Computed values

Q: What does DD-r2SCAN give for substitutional carbon on the oxygen site (CO) in monoclinic Hf1 O4 Zr1 (space group Pc, no. 7) (ordered phase of the alloy, minimum-energy defect configuration at each q) (remark: not checked against measurements)?
A: The (2+/2-) level relative to the valence band maximum is 3.38 eV, the pressure coefficient of the (+2/-2) charge transition level with respect to the valence band edge is 6 meV/GPa and the rate of change with pressure of E$_C$ − E$_T$ for the (+2/-2) level is 8 meV/GPa.

Task: estimate the DD-r2SCAN result for interstitial H next to interstitial N in monoclinic HfO2 (space group P21/c) (net spin 1 μB at charge +1 and 0 μB at charge 0, in a metastable form at charge 0) (remark: one charge is never the lowest (negative U)).
Answer: (+/0) level relative to the valence band maximum 2.62 eV and (+/0) level's depth below the conduction band minimum 3.96 eV